DFT results

When Sn₆Mn₆Er(10-11) surface (P6/mmm, #191) is calculated with RPBE, the surface energy is 0.9 J/m².